Computed values

With r²SCAN, we obtain for the (110) surface of Cs2BiF6 [Fm-3m] (9.9 Å film) a mean distance to the nearest neighbour of 2.346 Å, a distance between the film's outermost nuclei of 9.302 Å and a shortest distance between two atoms of 2.070 Å. Calculations on a (100) film of Rh4NiZn (about 13 Å thick (on the ordered crystal's own axes), with Co for the outermost Ni) with PBEsol yield a mean distance to the nearest neighbour of 2.582 Å, a height between the outermost atoms of 11.17 Å and a distance from a replaced site to the nearest atom of the rest of the film of 2.542 Å. With r²SCAN, we obtain for the (100) CoGeIrTi surface [I-4m2] (slab thickness = 7.7 Å) a mean distance to the nearest neighbour of 2.490 Å, a distance between the film's outermost nuclei of 6.314 Å and a shortest distance between two atoms of 2.449 Å. Calculations on the (100) CCr2Si2Y2 surface [C2/m] (slab thickness = 8.5 Å) with r²SCAN yield a mean distance to the nearest neighbour of 2.231 Å, a distance between the film's outermost nuclei of 7.813 Å and a shortest distance between two atoms of 1.856 Å. Calculations on a freestanding sheet of ZrSe2 (zirconium diselenide) [P-6m2] (layer count 3) with HSE06+D3 yield a mean distance to the nearest neighbour of 2.697 Å, a height between the outermost atoms of 16.49 Å and a mean spacing of the layers of 6.584 Å. With HSE06, we obtain for the (11-20) ordered Cd0.5Zn0.5S0.75Se0.25 surface [R3m] (slab thickness = 4.0 Å) a mean distance to the nearest neighbour of 2.353 Å, a distance between the film's outermost nuclei of 2.488 Å and a shortest distance between two atoms of 2.255 Å. Calculations on the (110) surface of AgBi3O4Br2 [Amm2] (3.9 Å film) with PBEsol yield a mean distance to the nearest neighbour of 2.193 Å, a distance between the film's outermost nuclei of 2.669 Å and a shortest distance between two atoms of 2.040 Å. With r²SCAN, we obtain for the (110) surface of Y8Zn2In [C2/m] (14.4 Å film) a mean distance to the nearest neighbour of 3.009 Å, a distance between the film's outermost nuclei of 14.01 Å and a shortest distance between two atoms of 2.816 Å. With PBEsol, we obtain for the (111) face of Ni (nickel) (slab thickness = 10.0 Å) a mean distance to the nearest neighbour of 2.431 Å, a distance between the film's outermost nuclei of 7.939 Å and a shortest distance between two atoms of 2.427 Å. With r²SCAN, we obtain for the (10-11) AgPt2 surface [P-3m1] (slab thickness = 13.6 Å) a mean distance to the nearest neighbour of 2.720 Å, a distance between the film's outermost nuclei of 12.25 Å and a shortest distance between two atoms of 2.660 Å. With HSE06+D3, we obtain for a freestanding sheet of I2S2Zr [P-1] (layer count 2) a mean distance to the nearest neighbour of 2.510 Å, a height between the outermost atoms of 11.04 Å and a mean spacing of the layers of 7.097 Å. With r²SCAN, we obtain for the (110) Ba3LaS4 surface [P2/c] (slab thickness = 11.1 Å) a mean distance to the nearest neighbour of 2.981 Å, a distance between the film's outermost nuclei of 9.861 Å and a shortest distance between two atoms of 2.792 Å. With r²SCAN, we obtain for the (11-20) Ag2As2CaLi2 surface [R-3m] (slab thickness = 11.0 Å) a mean distance to the nearest neighbour of 2.643 Å, a distance between the film's outermost nuclei of 9.154 Å and a shortest distance between two atoms of 2.538 Å. With r²SCAN, we obtain for the (10-10) surface of Hf3Co2Au3 [P-62m] (12.0 Å film) a mean distance to the nearest neighbour of 2.615 Å, a distance between the film's outermost nuclei of 10.42 Å and a shortest distance between two atoms of 2.493 Å. Calculations on the (11-20) surface of MgAuP [P3m1] (4.1 Å film) with PBEsol yield a mean distance to the nearest neighbour of 2.416 Å, a distance between the film's outermost nuclei of 3.658 Å and a shortest distance between two atoms of 2.359 Å. Calculations on the (100) AlHf8 surface [I4/mmm] (slab thickness = 9.4 Å) with r²SCAN yield a mean distance to the nearest neighbour of 2.988 Å, a distance between the film's outermost nuclei of 7.622 Å and a shortest distance between two atoms of 2.907 Å. Calculations on the (100) surface of CrPd8 [I4/mmm] (8.2 Å film) with r²SCAN (remark: not the ground state) yield a mean distance to the nearest neighbour of 2.688 Å, a distance between the film's outermost nuclei of 6.767 Å and a shortest distance between two atoms of 2.672 Å. With r2SCAN+D3(BJ), we obtain for a sheet of ZrTe3 [P21/m] (3 layers) a mean distance to the nearest neighbour of 2.888 Å, a height between the outermost atoms of 26.98 Å and a mean spacing of the layers of 10.10 Å. Calculations on the (100) Ge2Si2Ti5W surface [Cmmm] (slab thickness = 3.5 Å) with r²SCAN yield a mean distance to the nearest neighbour of 2.637 Å, a distance between the film's outermost nuclei of 2.642 Å and a shortest distance between two atoms of 2.441 Å. Calculations on the (110) HfNiRhSn surface [F-43m] (slab thickness = 4.5 Å) with r²SCAN yield a mean distance to the nearest neighbour of 2.577 Å, a distance between the film's outermost nuclei of 2.588 Å and a shortest distance between two atoms of 2.523 Å. Calculations on the (110) Cr4FeNb5 surface [P4/mmm] (slab thickness = 6.5 Å) with r²SCAN yield a mean distance to the nearest neighbour of 2.632 Å, a distance between the film's outermost nuclei of 4.505 Å and a shortest distance between two atoms of 2.538 Å. Calculations on the (110) NbV5W4 surface [P4/mmm] (slab thickness = 6.5 Å) with r²SCAN yield a mean distance to the nearest neighbour of 2.616 Å, a distance between the film's outermost nuclei of 4.473 Å and a shortest distance between two atoms of 2.569 Å. With r²SCAN, we obtain for the (11-20) BaGaPdSr surface [R3m] (slab thickness = 6.7 Å) a mean distance to the nearest neighbour of 2.852 Å, a distance between the film's outermost nuclei of 4.833 Å and a shortest distance between two atoms of 2.438 Å. Calculations on the (110) Al4NiRh2Ru surface [P4mm] (slab thickness = 8.4 Å) with r²SCAN yield a mean distance to the nearest neighbour of 2.493 Å, a distance between the film's outermost nuclei of 6.375 Å and a shortest distance between two atoms of 2.375 Å. Calculations on the (100) AgAuBr4Cl2Cs2 surface [I4/mmm] (slab thickness = 3.8 Å) with HSE06 yield a mean distance to the nearest neighbour of 2.662 Å, a distance between the film's outermost nuclei of 3.463 Å and a shortest distance between two atoms of 2.321 Å. With HSE06, we obtain for the (110) Al2AsBi surface [I-42d] (slab thickness = 8.5 Å) a mean distance to the nearest neighbour of 2.518 Å, a distance between the film's outermost nuclei of 7.056 Å and a shortest distance between two atoms of 2.423 Å. Calculations on a sheet of InSiTe3 [P-31m] (3 layers) with HSE06+D3 yield a mean distance to the nearest neighbour of 2.561 Å, a height between the outermost atoms of 18.30 Å and a mean spacing of the layers of 7.264 Å. Calculations on the (110) surface of MgYHgTl [F-43m] (15.3 Å film) with PBEsol yield a mean distance to the nearest neighbour of 3.074 Å, a distance between the film's outermost nuclei of 13.49 Å and a shortest distance between two atoms of 3.000 Å. With PBEsol, we obtain for the (001) Au5In2 surface [C2/c] (slab thickness = 15.0 Å) a mean distance to the nearest neighbour of 2.794 Å, a distance between the film's outermost nuclei of 13.75 Å and a shortest distance between two atoms of 2.732 Å. Calculations on a freestanding sheet of GeO3Sn [R-3] (1-layer slab) with r2SCAN+rVV10 yield a mean distance to the nearest neighbour of 1.935 Å, a height between the outermost atoms of 4.410 Å and a lattice constant a of 4.919 Å. Calculations on the (110) C5Nb2Ta4 surface [C2/m] (slab thickness = 13.5 Å) with r²SCAN yield a mean distance to the nearest neighbour of 2.107 Å, a distance between the film's outermost nuclei of 12.45 Å and a shortest distance between two atoms of 2.010 Å. Calculations on the (100) surface of YAg8 [I4/mmm] (8.8 Å film) with r²SCAN yield a mean distance to the nearest neighbour of 2.857 Å, a distance between the film's outermost nuclei of 7.315 Å and a shortest distance between two atoms of 2.825 Å.